Simulation summary

DD-PBE0 on HSE06 geometries gives a substitutional Ni dopant in diamond cubic elemental silicon (charge -2, spin 1, about C3v symmetry, nucleus: Si with 1 Ni at 2.26 Å and 3 Si at 2.33 to 2.34 Å, 2.26 Å from the atom with the most spin) a spin density integrated over the atom's Voronoi cell of 0.024 electrons.